Computed values

When KTlOsCl<sub>6</sub> [C2, monoclinic] is calculated with HSE06, the calculated least direct gap is 1.58 eV.